formula & space group & system & theory & remark & result \\
\hline
m-zirconia & - & gold incorporated on the zirconium sublattice & HSE06 hybrid DFT & spin-orbit coupling matters here, and is left out; less sure for a partly filled d or f shell; the host's gap may be too narrow & transition level above valence band (+1/-1) 1.37 eV; transition level below conduction band (+1/-1) 3.90 eV \\
pair of neutral Kr and Zr atoms in vacuum & - & lowest electronic state found, relative to the separate atoms & scalar-relativistic LDA & not checked against measurements & interaction energy (0.7 Å apart) 701.9 eV; interaction energy (0.8 Å apart) 441.4 eV; interaction energy (0.9 Å apart) 288.4 eV; interaction energy (1 Å apart) 191.5 eV; interaction energy (1.1 Å apart) 129.0 eV; interaction energy (1.2 Å apart) 88.07 eV \\
amorphous In-Ga-Zn oxide (In:Ga:Zn = 1:1:2) & - & In atom (bonded to 4 O; to 5 O without the defect; 2.88 Å from the defect) at an O vacancy holding two H (charge +2; as one H on metal and a hydroxyl; the missing O was bonded to 3 In and 1 Zn; nearest metals Zn at 1.9 Å, In at 2.0 Å, In at 2.3 Å, In at 2.9 Å and Zn at 3.7 Å) & HSE06 on r2SCAN geometries & such values missed their lab check, which had only other elements; a learned potential made the glass & quadrupole coupling C_Q of ¹¹⁵In -409 MHz \\
amorphous In-Ga-Zn oxide (In:Ga:Zn = 2:1:1) & - & O atom (neighbours Zn at 1.88 Å (which has 4 O), Zn at 1.89 Å (4 O), In at 2.09 Å (6 O)), defect-free, quenched sample 3, 1 eV broadening, energy scale calibrated to ZnO's measured peak & LAK with a full core hole on r2SCAN geometries & such values missed their lab check; a learned potential made the glass & onset of the O K-edge absorption (where the cross-section reaches 0.25 Mb) 531.77 eV; centroid of the O K-edge absorption (over 528 to 548 eV) 538.27 eV; peak energy of the O K-edge absorption (1st of 2 peaks) 534.4 eV; peak energy of the O K-edge absorption (2nd of 2 peaks) 537.5 eV \\
YAu$_{2}$Si$_{2}$ & I4/mmm, #139 & (111) top surface, current along [1-10], single crystal with fully diffuse surfaces & r2SCAN + a Boltzmann size-effect model & not checked against measurements; its bulk resistivity comes from a calculation that missed its lab check & thin-film resistivity at 295 K (5 nm thick) 35.9 μΩ cm; thin-film resistivity at 295 K (10 nm thick) 27.4 μΩ cm; thin-film resistivity at 295 K (20 nm thick) 22.8 μΩ cm \\
beta-gallium oxide & C2/m, #12 & magnesium incorporated on the gallium sublattice, on the Ga site with 6 O neighbours at a mean 2.00 Å, net spin 1 μB at charge 0 and 0 μB at charge -1 & HSE06 hybrid DFT & this level is far from its measurements; such values missed their lab check & effective phonon energy (charge 0, along the 0/-1 configuration coordinate) 30 meV; relaxation energy (charge -1, from the geometry of charge 0) 1.34 eV; Huang Rhys factor (charge -1, from the geometry of charge 0) 32; effective phonon energy (charge -1, along the 0/-1 configuration coordinate) 37 meV; emission width at 0 K (electron capture at charge 0) 0.58 eV \\
a-InGaZnO$_{4}$ & - & In atom (bonded to 4 O and 1 H; to 5 O without the defect; 1.96 Å from the defect) at interstitial H (charge -1; as H on metal; nearest metals Zn at 1.6 Å, In at 2.0 Å, Zn at 2.5 Å, Zn at 2.5 Å and Ga at 3.0 Å) & LAK on r2SCAN geometries & such values missed their lab check, which had only other elements; a learned potential made the glass; usually not the lowest form at this charge & quadrupole coupling C_Q of ¹¹⁵In 259 MHz \\
the first intermediate in the aqueous cleavage of the Si-H bond of Si(GeH3)F2-H (a cluster model of SiGe) by F⁻ & - & 3 further explicit waters, etchant at 1 mol/L, associative path; at this point: adduct & B3LYP-D4/C-PCM & - & Si-H distance (bond to the leaving group) 1.482 Å \\
the gas-phase dissociative electron attachment e⁻ + SiCl(NCO) → Si(NCO) + Cl⁻ & - & - & r2SCAN-D4//ωB97X-D3(BJ) & not checked against measurements & thermochemical threshold energy at 0 K 0.84 eV \\
gas-phase reaction Hf(CH3O)(MeCp)2(CH3) + Si(NH2)4 → Hf(CH3O)(MeCp)2(NH2) + Si(CH3)(NH2)3 & - & second reactant: a molecular model of an amino group; surface modeled: silicon nitride & r2SCAN-D4//ωB97X-D3(BJ) & not checked against measurements & reaction enthalpy at 298 K -21.5 kJ/mol \\
gaseous Al(SiMe3)Cl2 & - & name: dichloro(trimethylsilyl)aluminium & binary-encounter-Bethe (BEB) theory on Hartree-Fock orbitals with an ωB97M-V threshold & not checked against measurements & total electron-impact ionization cross section at 70 eV 20.6 Å²; total electron-impact ionization cross section at 100 eV 19.7 Å²; total electron-impact ionization cross section at 200 eV 15.1 Å²; total electron-impact ionization cross section at 500 eV 8.62 Å²; total electron-impact ionization cross section at 1000 eV 5.16 Å² \\
perovskite CaTiO3 & - & (001) film at -3% biaxial strain, space group Pm & r2SCAN+rVV10 & not checked against measurements & strain energy relative to the stress-free cell 112.0 meV per formula unit; mean in-plane stress (positive if tensile) -10.8 GPa \\